Computed values

We ran PET-MAD-S 1.6 (machine-learned potential) on ScZnAlO₄ [#160] and found that its softest optical mode frequency at q = 0 (negative if unstable) is 96.53 cm^-1.